Q: What does r2SCAN+rVV10 give for C11H9CeN2O7 [P-1]?
A: The 4f-projected electron count per Ce site in the occupied bands is 1.2, the occupied Ce 4f band center relative to the valence band maximum is -0.30 eV, the 2p-projected electron count per C site in the occupied bands is 2.3, the occupied C 2p band center relative to the valence band maximum is -7.09 eV, the 2p-projected electron count per O site in the occupied bands is 4.7 and the occupied O 2p band center relative to the valence band maximum is -5.81 eV.